compound	theory	remark	result
one Zr atom on free-standing monolayer GaS with one S vacancy in the upper face	HSE06+rVV10 on r²SCAN+rVV10 geometries	the same calculation in r2SCAN+rVV10 missed its lab check; may not be converged	energy relative to the free atom (at the transition state for passing through) -3.47 eV; energy relative to an adatom on the pristine sheet (at the transition state for passing through) -0.20 eV
one Re atom on free-standing monolayer 1H-WSe2 with two neighbouring empty Se columns	rev-vdW-DF2 on r²SCAN+rVV10 geometries	the same calculation in r2SCAN+rVV10 missed its lab check	energy relative to the free atom (at the transition state for passing through) -5.17 eV; energy relative to an adatom on the pristine sheet (at the transition state for passing through) -4.22 eV
one Se atom on free-standing graphene with a four-atom hole (one C and its three neighbours)	rev-vdW-DF2 on r²SCAN+rVV10 geometries	r2SCAN+rVV10 missed the one such barrier measured; bonds of the sheet break open; partly strain, at r2SCAN+rVV10's lattice constant	energy relative to the free atom (at the transition state for passing through) -3.00 eV
one Nb atom on free-standing monolayer 1H-WSe2 with two neighbouring Se vacancies in the upper face	RPBE on r²SCAN+rVV10 geometries	the same calculation in r2SCAN+rVV10 missed its lab check; the top is a crossing of two electronic states	energy relative to the free atom (at the transition state for passing through) -1.62 eV; energy relative to an adatom on the pristine sheet (at the transition state for passing through) -0.40 eV
one N atom on free-standing monolayer 1H-MoS2 with two S vacancies, one in each face and as close as they can be	rev-vdW-DF2 on r²SCAN+rVV10 geometries	r2SCAN+rVV10 missed the one such barrier measured; bonds of the sheet break open; partly strain, at r2SCAN+rVV10's lattice constant	energy relative to the free atom (at the transition state for passing through) -6.54 eV; energy relative to ½ N2 (at the transition state for passing through) -1.42 eV; energy relative to an adatom on the pristine sheet (at the transition state for passing through) -5.09 eV
one Br atom on free-standing graphene with a four-atom hole (one C and its three neighbours) whose 6 rim atoms each carry one H	RPBE-D3(0) on r²SCAN+rVV10 geometries	r2SCAN+rVV10 missed the one such barrier measured; partly strain, at r2SCAN+rVV10's lattice constant	energy relative to the free atom (at the transition state for passing through) 0.71 eV; energy relative to ½ Br2 (at the transition state for passing through) 1.83 eV; energy relative to an adatom on the pristine sheet (at the transition state for passing through) 1.52 eV
one O atom on free-standing monolayer 1H-WSe2 with two Se vacancies, one in each face and as close as they can be	rev-vdW-DF2 on r²SCAN+rVV10 geometries	r2SCAN+rVV10 missed the one such barrier measured; bonds of the sheet break open; partly strain, at r2SCAN+rVV10's lattice constant	energy relative to the free atom (at the transition state for passing through) -5.51 eV; energy relative to ½ O2 (at the transition state for passing through) -2.45 eV; energy relative to an adatom on the pristine sheet (at the transition state for passing through) -2.79 eV
one Sn atom on free-standing monolayer 1H-MoS2 with Re in place of one Mo	rev-vdW-DF2 on r²SCAN+rVV10 geometries	the same calculation in r2SCAN+rVV10 missed its lab check	energy relative to the free atom (at the transition state for passing through) 3.93 eV; energy relative to an adatom on the pristine sheet (at the transition state for passing through) 5.14 eV
single Se atom interacting with a perfect free-standing monolayer of 1H-WS2	RPBE-D3(0) on r²SCAN+rVV10 geometries	r2SCAN+rVV10 missed the one such barrier measured; bonds of the sheet break open; new bonds form within the sheet; partly strain, at r2SCAN+rVV10's lattice constant	energy relative to the free atom (at the transition state for passing through) 6.18 eV
one Si atom on free-standing graphene with a single C vacancy whose 3 rim atoms are replaced by N	r²SCAN+rVV10	r2SCAN+rVV10 missed the one such barrier measured	energy relative to the free atom (at the transition state for passing through) -3.57 eV; energy relative to an adatom on the pristine sheet (at the transition state for passing through) -3.00 eV
one Se atom on free-standing monolayer h-BN, four-atom hole around one N (that N and its three neighbours removed)	r²SCAN+rVV10	r2SCAN+rVV10 missed the one such barrier measured; bonds of the sheet break open; the top is no saddle, but the path's highest minimum	energy relative to the free atom (at the transition state for passing through) -6.02 eV; energy relative to an adatom on the pristine sheet (at the transition state for passing through) -5.57 eV
single Sc atom on freestanding 1T-TiS2 monolayer with one S vacancy in the top S layer	HSE06+rVV10 on r²SCAN+rVV10 geometries	the same calculation in r2SCAN+rVV10 missed its lab check	energy relative to the free atom (at the transition state for passing through) -3.60 eV; energy relative to an adatom on the pristine sheet (at the transition state for passing through) 1.88 eV
single V atom on freestanding 1T-TiS2 monolayer with two S vacancies at nearest sites on opposite faces	r²SCAN+rVV10	this method missed its lab check; the empty opening is metastable	energy relative to the free atom (at the transition state for passing through) -3.12 eV; energy relative to bulk V (at the transition state for passing through) 1.79 eV; energy relative to an adatom on the pristine sheet (at the transition state for passing through) 1.58 eV
Sc adatom on a free-standing 1T-HfS2 monolayer with a nearest-neighbour S divacancy across the layer, one vacancy in the top and one in the bottom face	rev-vdW-DF2 on r²SCAN+rVV10 geometries	the same calculation in r2SCAN+rVV10 missed its lab check	energy relative to the free atom (at the transition state for passing through) -3.03 eV; energy relative to an adatom on the pristine sheet (at the transition state for passing through) 1.38 eV
one S atom on free-standing graphene with a trivacancy	rev-vdW-DF2 on r²SCAN+rVV10 geometries	r2SCAN+rVV10 missed the one such barrier measured; bonds of the sheet break open; the top is a crossing of two spin states, not a saddle; partly strain, at r2SCAN+rVV10's lattice constant	energy relative to the free atom (at the transition state for passing through) -5.40 eV; energy relative to an adatom on the pristine sheet (at the transition state for passing through) -4.56 eV
single bromine atom on a suspended single-layer 1H-MoS2 membrane with one sulfur atom missing from its upper side	RPBE-D3(0) on r²SCAN+rVV10 geometries	r2SCAN+rVV10 missed the one such barrier measured; bonds of the sheet break open; partly strain, at r2SCAN+rVV10's lattice constant	energy relative to the free atom (at the transition state for passing through) 5.61 eV; energy relative to ½ Br2 (at the transition state for passing through) 6.72 eV; energy relative to an adatom on the pristine sheet (at the transition state for passing through) 6.33 eV